Computed values

When a neutral As vacancy (next to 1 Al and 3 In) in In6Al2P5As3 (P1) (32-atom cell, from the pure elements) is calculated with r2SCAN+D4 (remark: doubtful: it includes the strain energy of another functional's geometry), the E_f is 3.32 eV.
When a neutral Ga-site vacancy (site 3 of 5) in Ga5Al3P5As3 (P1, No. 1) (32-atom supercell, referenced to the pure elements) is calculated with SevenNet-l3i5 (machine-learned potential), the E_f is 1.67 eV.
We ran r2SCAN on a neutral Pd-site vacancy in BaMg4Pd (Pmma, No. 51) (24-atom supercell, referenced to the pure elements) and found that its E_f is 2.13 eV.
When a neutral Ga-on-Al antisite (site 2 of 2) in GaAl2N3 (C2/m) (48-atom cell, from the pure elements) is calculated with PBEsol (remark: doubtful: the cell isn't fully relaxed), the E_f is 2.47 eV.
When a neutral La-site vacancy in La2PbI2 (R-3m, No. 166) (35-atom supercell, referenced to the pure elements) is calculated with PET-OMat-S+D3(BJ) (machine-learned potential), the E_f is 3.64 eV.
When a neutral Sr-site vacancy in Sr2PtH6 (Cmce, No. 64) (36-atom supercell, referenced to the pure elements) is calculated with LDA (remark: doubtful: it includes the strain energy of another functional's geometry), the E_f is 6.84 eV.
We ran HSE06 on a neutral Mo-site vacancy in HfTiMoCu (P4mm, No. 99) (32-atom supercell, referenced to the pure elements) (remark: doubtful: it includes the strain energy of another functional's geometry) and found that its E_f is 2.08 eV.
When a neutral Ir-site vacancy in SrIr2In9 (P6/mmm, No. 191) (36-atom supercell, referenced to the pure elements) is calculated with HSE06 (remark: doubtful: it includes the strain energy of another functional's geometry), the E_f is 1.64 eV.
When a neutral Pd-site vacancy in Sc3PdAg2 (P4/mmm, No. 123) (24-atom supercell, referenced to the pure elements) is calculated with r2SCAN, the E_f is 2.51 eV.
We ran MACE-MPA-0 (machine-learned potential) on a neutral Al-on-In antisite in InAl3P2As2 (P3m1) (72-atom cell, from the pure elements) and found that its E_f is -0.83 eV.
When a neutral Li-site vacancy in LiTi3O6 (R3, No. 146) (40-atom supercell, referenced to the pure elements) is calculated with PBEsol, the E_f is 2.16 eV.
When a neutral Ga-site vacancy (6-fold site) in Pt6Ga8Si (R-3, No. 148) (30-atom supercell, referenced to the pure elements) is calculated with PBEsol (remark: doubtful), the E_f is 1.01 eV.